## BSiGeAs (P-4), 2/2 SL
DFT-r2SCAN results
ΔH_f: -0.03 eV per atom